Calculated properties

When the gas-phase ion-pair formation e⁻ + SnH(OMe)3 → Sn(OMe)3⁺ + H⁻ + e⁻ is calculated with CCSD(T)//ωB97X-D3(BJ) (remark: not checked against measurements), the minimum energy thermochemically required for the reaction at 0 K is 9.85 eV.
When the reaction MoF6* → MoF5* + F* on Mo(110) precovered with 3.6 CH3 per nm² (1.12 nm² cell) is calculated with optB88-vdW//rev-vdW-DF2 (remark: the same calculation in rev-vdW-DF2 missed its lab check on clean surfaces' barriers; it may split as it lands; the saddle is mainly another motion than the bond's breaking; further bonds break past the saddle), the Ea from the adsorbed reactant is 0.58 eV.
When the etch step *RuOCl + *Cl → RuOCl2(g) (the Ru is an adatom, and takes Cl from the terrace) on Cl-covered Ru(10-10) (1.1 Cl atoms per nm² on the terrace) (0.92 nm² cell) is calculated with transition-state theory on rev-vdW-DF2//r2SCAN+rVV10 (remark: not checked against measurements; its electronic state is in doubt; r2SCAN+rVV10's magnetism here may be an artefact; the products lie above the transition state), the log10 of the rate constant for crossing the barrier (in s⁻¹) at 25 °C is 5.0, the log10 of the rate constant for crossing the barrier (in s⁻¹) at 250 °C is 8.3 and the log10 of the rate constant for crossing the barrier (in s⁻¹) at 600 °C is 10.0.
When the metathesis reaction SiHCl3 + Ga(CH3)3 → SiHCl2CH3 + Ga(CH3)2Cl in the gas phase is calculated with r2SCAN-D4//ωB97X-D3(BJ) (remark: not checked against measurements), the enthalpy barrier at 298 K with respect to the free reactants on the singlet potential energy surface is 83.5 kJ/mol.